| crystal | case | method | remark | energy of the heaped or upright form less the flat-lying form [eV] |
|---|---|---|---|---|
| cluster of 3 Cu atoms on TiN(111) where the next N layer is replaced in full by O | no chemical reaction with the support | r²SCAN+rVV10 | this method missed its lab check; an idealized termination | -0.12 |